gaseous SbF2, name: antimony difluoride by ωB97M-V//ωB97X-D3(BJ) (remark: not checked against measurements) → vertical ionisation energy (VIE) 8.76 eV, adiabatic ionisation potential (AIP) 8.65 eV, vertical electron affinity 1.24 eV, electron affinity (adiabatic) 1.41 eV, E(neutral) − E(anion) at the anion's equilibrium geometry 1.52 eV
gas-phase dissociation ZrF2(NMe2)2⁻ → ZrF(NMe2)2 + F⁻ by ωB97M-V//ωB97X-D3(BJ) (remark: not checked against measurements; the ion is at best metastable; a dipole-bound anion wouldn't show in this basis) → ΔE_diss(0 K) 3.38 eV
monolayer MoS₂ with an adsorbed Sn_6 cluster, lowest form found, unreacted with the surface by DFT (PBEsol) (remark: the same calculation in r2SCAN+rVV10 missed its lab check) → −E_form per atom of the adsorbed cluster, relative to isolated adatoms (positive = stable) 1.77 eV, E_(N−1) + E1 − EN (adsorbed clusters and isolated adatom) 2.52 eV, E_4 + E_2 − EN (adsorbed clusters, N the total number of atoms) 2.91 eV, E_3 + E_3 − EN (adsorbed clusters, N the total number of atoms) 2.97 eV
one Rh atom on free-standing intact monolayer h-BN under 2% biaxial tension by RPBE on r²SCAN+rVV10 geometries (remark: not checked against measurements) → through-plane migration barrier across the sheet from the landing site 5.63 eV
reaction Al(CH3)3* → Al(CH3)2* + CH3* on Al/Ni-terminated NiAl(110) precovered with 7.5 Cl per nm², 0.94 nm² cell by rev-vdW-DF2 (remark: this method missed its lab check on clean surfaces' barriers) → activation energy (Ea) relative to the adsorbed reactant state 0.62 eV, transition-state energy relative to the gas-phase reactant 0.05 eV
tetragonal W₅Si₃ (I4/mcm, tetragonal), off-center N on W's site, the 16k W site by DFT (r2SCAN) (remark: not checked against measurements) → formation energy above that of the most favorable N site, at the W-rich extreme where the formation energy of a native defect falls to zero 1.36 eV, formation energy above that of the most favorable N site, at the Si-rich extreme where the formation energy of a native defect falls to zero 0.78 eV, formation energy relative to the most stable N site, at the midpoint of the chemical potential range 0.78 eV
4H-SiC, Wᵢ defect by DD-RSH-CAM (remark: a lower state may be missing; a charge may not be stable; this method missed its lab check) → maximum stable charge state 4 e
α-quartz SiO₂ (P3₂21, trigonal), Pt_Si defect, net spin 1 μB at charge -1 and 0 μB at charge -2, in a metastable form at charge -2 by HISS (remark: such values missed their lab check) → PL FWHM (0 K, electron capture, initial charge -1) 0.60 eV, emission bandwidth at 0 K for hole capture by a center of charge -2 0.56 eV
monolayer WSe₂ with an adsorbed Re_4 cluster, lowest form found, unreacted with the surface by rev-vdW-DF2 (remark: the same calculation in r2SCAN+rVV10 missed its lab check; rests on an intact structure that is metastable against reacting with the surface) → −E_form per atom of the adsorbed cluster, relative to isolated adatoms (positive = stable) 3.17 eV, E_(N−1) + E1 − EN (adsorbed clusters and isolated adatom) 4.47 eV, E_2 + E_2 − EN (adsorbed clusters, N the total number of atoms) 4.48 eV
a-InZnO (In:Zn = 2:1), O atom (bonded to 2 In and 2 Zn; 3.09 Å from the defect) at an O vacancy holding two H (charge +2; as one H on metal and a hydroxyl; the missing O was bonded to 2 In and 2 Zn; nearest metals In at 2.0 Å, Zn at 2.1 Å, In at 2.7 Å, Zn at 3.3 Å and Zn at 3.4 Å) by LAK on r²SCAN geometries (remark: such values missed their lab check; a learned potential made the glass) → ¹⁷O QCC (C_Q) -1.75 MHz
the gas-phase reaction Sr(dmamp)2 → Sr(dmamp) + dmamp, dmamp: 1-dimethylamino-2-methyl-2-propoxo by PBE0-D3(BJ) (remark: not checked against measurements) → bond dissociation enthalpy, ΔH_298 399.7 kJ mol⁻¹, ΔS(298 K, 1 bar) for the reaction 213 J/(mol K)
a free-standing (100) film of 8 cation layers cut from tetragonal (P42/nmc) HfO2, indexed on a 3.6 × 3.6 × 5.2 Å cell, with 1 × (O replaced by NH) on each face per 37 Å² cell by PBEsol on r²SCAN+rVV10 geometries (remark: not checked against measurements; the film left that phase as it relaxed, and what it became depends on the search; rough, as the bare film leaves this phase) → reaction energy relative to the bare film per O replaced by NH, with NH₃ consumed and H₂O released (negative if favorable) 1.103 eV
LiNbO3-type TaLiO₃, C_Ta defect, with the pure elements as reservoirs by rev-vdW-DF2 with HSE06 band edges (remark: not checked against measurements) → defect formation energy E^f for a mid-gap Fermi level 7.72 eV, thermodynamically stable charge state at EF = E_VBM + Eg/2 -1 e
amorphous MoO₃ with an OH density of 4.1 nm⁻², as a model of native Mo oxide, reaction butanal → C4H7O* + H* (by C-H scission), 1.46 nm² cell, gas at 10 Pa by transition-state theory on HSE06-D3(BJ)//r²SCAN+rVV10 (remark: r2SCAN+rVV10 missed its lab check on sticking probabilities; from a constrained structure, not a true saddle; its electronic state is in doubt; one patch of a glass that a learned potential made; with estimated vibrations) → common logarithm of the forward reaction rate coefficient (per second, from the adsorbed state) at 250 °C -9.8
a-InGaZnO₄, O atom (bonded to 1 Ga and 2 Zn; to 1 Ga and 3 Zn without the defect; 3.63 Å from the defect) at interstitial H (charge -1; as a hydroxyl; nearest metals In at 2.5 Å, Ga at 2.6 Å, Ga at 2.7 Å, In at 2.8 Å and Ga at 2.9 Å) by LAK on r²SCAN geometries (remark: such values missed their lab check; a learned potential made the glass; metals trap two of the electrons, and in HSE06 such forms are almost never as stable as charge +1) → ¹⁷O QCC (C_Q) 4.55 MHz
bare (110) face of molybdenum, bis(tert-butylimido)bis(dimethylamido)molybdenum adsorbed on a full inhibitor layer of butanal (bound by butanal → C4H7O* + ½ H2; 5.9 per nm²), 1.54 nm² cell, gas at 10 Pa by transition-state theory on rev-vdW-DF2//r²SCAN+rVV10 (remark: not checked against measurements; with estimated vibrations) → log10 θeq of the intact molecule at 250 °C, neglecting reactions -10.8
pseudomorphic Cu on Ni(111) by DFT (PBEsol) (remark: the same calculation in r2SCAN+rVV10 missed its lab check on wetting; the program warned about an electronic state) → ΔEf (ML 2) per atom vs. unstrained bulk metal -0.01 eV, ΔEf (ML 3) per atom vs. unstrained bulk metal 0.02 eV
gaseous MnCl(CO)4, name: tetracarbonylchloromanganese by ωB97M-V//ωB97X-D3(BJ) → Mn 3d weight in the hole orbital created by vertical ionization 68 %, Cl 3p weight in the hole orbital created by vertical ionization 16 %, O 2p weight in the hole orbital created by vertical ionization 8 %, C 2p weight in the hole orbital created by vertical ionization 6 %, RMS radius of the orbital vacated by vertical ionization 1.6 angstrom
CHC overlayer on IrAl(110) with both Al and Ir exposed, 1.02 nm² cell by rev-vdW-DF2 → work function at a coverage of 1.0 per nm² 4.89 eV, mean Bader charge per adsorbate at 1.0 per nm² -1.10 e, work function at a coverage of 2.0 per nm² 4.64 eV, mean Bader charge per adsorbate at 2.0 per nm² -1.11 e, work function at a coverage of 2.9 per nm² 4.38 eV, mean Bader charge per adsorbate at 2.9 per nm² -1.02 e
gas-phase reaction SiH3OCH(CH3)2 → CH3CHCH2 + SiH3OH by optB88-vdW//PBE0-D3(BJ) (remark: the same calculation in ωB97M-V missed its lab check on main-group barriers) → single-step activation enthalpy at 298 K 213.7 kJ mol⁻¹
reaction Mo((CH3)3CN)2(N(CH3)2)2(g) + 2 SiH4(g) → MoSi2(s) + (CH3)3CNH2(g) + CH3C(CH2)CH3(g) + 2 CH3NCH2(g) + 3 H2(g) + NH3(g) by optB88-vdW//rev-vdW-DF2 (remark: this method missed its lab check, putting depositions too far uphill) → E_elec(products) − E_elec(reactants) 0.47 eV, Gibbs reaction energy at 200 °C, all gases at 1 bar each -2.94 eV, Gibbs reaction energy at 300 °C, all gases at 1 bar each -3.62 eV, Gibbs reaction energy at 400 °C, all gases at 1 bar each -4.30 eV
amorphous In-Ga-Zn oxide (In:Ga:Zn = 1:3:6), In atom (bonded to 5 O; 3.98 Å from the defect) at an O vacancy (charge +2; the missing O was bonded to 4 Zn; nearest metals Zn at 2.2 Å, Zn at 2.3 Å, Zn at 2.5 Å, Zn at 2.6 Å and Zn at 2.7 Å) by LAK on r²SCAN geometries (remark: such values missed their lab check, which had only other elements; a learned potential made the glass) → indium-115 quadrupolar coupling C_Q -264 MHz
activated complex through which SiH₂I₂ and SiH₂Cl₂ exchange ligands in the gas phase to form SiHClI₂ and SiH₃Cl, singlet path by ωB97X-D3(BJ) → distance between the Si and H atoms of the bond being broken 1.58 angstrom, Mayer bond order of the scissile silicon–hydrogen bond 0.50, distance between the Si and Cl atoms of the bond being broken 2.37 angstrom, Mayer bond order of the scissile silicon–chlorine bond 0.60, interatomic distance R(Si-Cl) of the incipient bond 2.46 angstrom, Mayer bond order between the bond-forming Si and Cl atoms 0.54
gas-phase dissociative electron attachment e⁻ + MoCpH → MoCp + H⁻ by ωB97M-V//ωB97X-D3(BJ) (remark: not checked against measurements; a ground state's spin is unsure) → thermochemical onset at 0 K 2.35 eV